Compound; Space group; Theory; Result; experiment
MnTi2O6; Fddd; r2SCAN+U; "mass density 4.13 g/cm3; E_hull (compound itself excluded from the hull) 48 meV atom⁻¹"; -
B6As; R-3m; r2SCAN+rVV10; "mass density 3.61 g/cm3; E_hull (compound itself excluded from the hull) -177 meV atom⁻¹; cohesive energy (E_coh) 6.02 eV atom⁻¹"; density = 3.59 g/cm³ (boron carbide type, rhombohedral, 300 K, pycnometric)
samarium triiodide (SmI3); Cmcm; r2SCAN+rVV10; "mass density 5.94 g/cm3; E_hull (compound itself excluded from the hull) -171 meV atom⁻¹"; SmI3 (R-3): density = 5.1 g/cm³
Zr2S; P63/mmc; r2SCAN+rVV10; "mass density 5.86 g/cm3; E_hull (compound itself excluded from the hull) 35 meV atom⁻¹; cohesive energy (E_coh) 6.27 eV atom⁻¹; D(E_F) 0.36 per eV per atom"; -
tin(II) telluride (SnTe); P63mc; r2SCAN+rVV10; "mass density 5.09 g/cm3; E_hull (compound itself excluded from the hull) 196 meV atom⁻¹; cohesive energy (E_coh) 3.04 eV atom⁻¹"; SnTe (Fm-3m): density = 6.45 g/cm³ (298 K), cohesive energy = 568 kJ/mol (heats of formation)
MgZnGaSbN4; Pc; r²SCAN; "mass density 5.53 g/cm3; E_hull (compound itself excluded from the hull) 38 meV atom⁻¹; cohesive energy (E_coh) 3.81 eV atom⁻¹"; -
Zn25Be2S26; Imm2; r²SCAN; "mass density 4.00 g/cm3; E_hull (compound itself excluded from the hull) 49 meV atom⁻¹; cohesive energy (E_coh) 3.22 eV atom⁻¹"; -
Ti5GeC2N2; P63/mmc; r²SCAN; "mass density 5.46 g/cm3; E_hull (compound itself excluded from the hull) -3 meV atom⁻¹; cohesive energy (E_coh) 6.56 eV atom⁻¹; D(E_F) 0.26 per eV per atom"; -
Ta7B2C6; P63/mmc; r²SCAN; "mass density 14.07 g/cm3; E_hull (compound itself excluded from the hull) 16 meV atom⁻¹; cohesive energy (E_coh) 8.27 eV atom⁻¹; D(E_F) 0.31 per eV per atom"; -
aluminum thiophosphate (AlPS4); P-42c; r2SCAN+rVV10; "mass density 2.15 g/cm3; E_hull (compound itself excluded from the hull) -16 meV atom⁻¹; cohesive energy (E_coh) 3.94 eV atom⁻¹"; -
CdZn3Se4; P-43m; r2SCAN+rVV10; "mass density 5.44 g/cm3; E_hull (compound itself excluded from the hull) 14 meV atom⁻¹; cohesive energy (E_coh) 2.94 eV atom⁻¹"; -
LiAg24Ca7F48; Cm; HSE06; "mass density 4.81 g/cm3; E_hull (compound itself excluded from the hull) 45 meV atom⁻¹"; -
La4IrCu2Si3HCl; R3m; r²SCAN; "mass density 6.54 g/cm3; cohesive energy (E_coh) 5.00 eV atom⁻¹; D(E_F) 0.42 per eV per atom"; -
Ta3WNi2N; Fd-3m; r²SCAN; "mass density 15.21 g/cm3; E_hull (compound itself excluded from the hull) -11 meV atom⁻¹; cohesive energy (E_coh) 7.18 eV atom⁻¹; D(E_F) 0.23 per eV per atom"; -
Ge2Ir3O10; Cmmm; r²SCAN; "mass density 9.60 g/cm3; E_hull (compound itself excluded from the hull) 49 meV atom⁻¹; cohesive energy (E_coh) 5.08 eV atom⁻¹; D(E_F) 0.28 per eV per atom"; -
CaTi4Sn3O12; Pmmn; r²SCAN; "mass density 4.76 g/cm3; E_hull (compound itself excluded from the hull) 78 meV atom⁻¹; cohesive energy (E_coh) 5.94 eV atom⁻¹"; -